Crystal; Space group; Theory; Result
La2CoCuGa; P21/m; r2SCAN; "plasma frequency 2.04 eV; rms Fermi velocity 2.12 ×10⁵ m/s; resistivity times mean free path 27.7 ×10⁻¹⁶ Ω m²; lowest plasma frequency 1.56 eV; highest plasma frequency 2.71 eV; resistivity times mean free path along best axis 15.7 ×10⁻¹⁶ Ω m²"
YbAl3; Pm-3m; r2SCAN; "plasma frequency 4.27 eV; rms Fermi velocity 5.32 ×10⁵ m/s; resistivity times mean free path 14.9 ×10⁻¹⁶ Ω m²"
Co2Si7Zr3; P2/m, monoclinic; r2SCAN; "plasma frequency 2.90 eV; rms Fermi velocity 3.77 ×10⁵ m/s; resistivity times mean free path 24.6 ×10⁻¹⁶ Ω m²; lowest plasma frequency 2.06 eV; highest plasma frequency 3.29 eV; resistivity times mean free path along best axis 19.6 ×10⁻¹⁶ Ω m²"
Pd3Sc2; Cmcm, orthorhombic; r2SCAN; "plasma frequency 4.41 eV; rms Fermi velocity 4.93 ×10⁵ m/s; resistivity times mean free path 13.4 ×10⁻¹⁶ Ω m²; lowest plasma frequency 4.09 eV; highest plasma frequency 4.61 eV; resistivity times mean free path along best axis 12.8 ×10⁻¹⁶ Ω m²"
PdRe3; P6_3/mmc, hexagonal; r2SCAN; "plasma frequency 4.81 eV; rms Fermi velocity 6.25 ×10⁵ m/s; resistivity times mean free path 14.4 ×10⁻¹⁶ Ω m²; lowest plasma frequency 4.19 eV; highest plasma frequency 5.87 eV; resistivity times mean free path along best axis 10.4 ×10⁻¹⁶ Ω m²"
Ni9Pt2Cu; P4/mmm; r2SCAN; "plasma frequency 5.58 eV; rms Fermi velocity 3.63 ×10⁵ m/s; resistivity times mean free path 7.73 ×10⁻¹⁶ Ω m²; lowest plasma frequency 5.57 eV; highest plasma frequency 5.58 eV; resistivity times mean free path along best axis 7.60 ×10⁻¹⁶ Ω m²"
La6ScIn2; C2/m; r2SCAN; "plasma frequency 1.74 eV; rms Fermi velocity 2.18 ×10⁵ m/s; resistivity times mean free path 38.6 ×10⁻¹⁶ Ω m²; lowest plasma frequency 1.39 eV; highest plasma frequency 2.18 eV; resistivity times mean free path along best axis 27.3 ×10⁻¹⁶ Ω m²"
CaZn2Ge2; I4/mmm; r2SCAN; "plasma frequency 3.96 eV; rms Fermi velocity 7.30 ×10⁵ m/s; resistivity times mean free path 24.7 ×10⁻¹⁶ Ω m²; lowest plasma frequency 3.47 eV; highest plasma frequency 4.19 eV; resistivity times mean free path along best axis 23.3 ×10⁻¹⁶ Ω m²"
Al12FeHf3; P4/mmm, tetragonal; r2SCAN; "plasma frequency 3.52 eV; rms Fermi velocity 4.98 ×10⁵ m/s; resistivity times mean free path 21.6 ×10⁻¹⁶ Ω m²; lowest plasma frequency 2.85 eV; highest plasma frequency 3.81 eV; resistivity times mean free path along best axis 19.1 ×10⁻¹⁶ Ω m²"
Co4Ge4Y3; I-43m, cubic; r2SCAN; "plasma frequency 2.07 eV; rms Fermi velocity 2.72 ×10⁵ m/s; resistivity times mean free path 33.3 ×10⁻¹⁶ Ω m²"
Al3La12Sc; P4/mmm, tetragonal; r2SCAN; "plasma frequency 2.92 eV; rms Fermi velocity 2.88 ×10⁵ m/s; resistivity times mean free path 18.3 ×10⁻¹⁶ Ω m²; lowest plasma frequency 2.69 eV; highest plasma frequency 3.03 eV; resistivity times mean free path along best axis 17.1 ×10⁻¹⁶ Ω m²"
Co2Sn3; P6_3/mmc, hexagonal; r2SCAN; "plasma frequency 3.96 eV; rms Fermi velocity 5.98 ×10⁵ m/s; resistivity times mean free path 19.2 ×10⁻¹⁶ Ω m²; lowest plasma frequency 1.33 eV; highest plasma frequency 4.75 eV; resistivity times mean free path along best axis 13.3 ×10⁻¹⁶ Ω m²"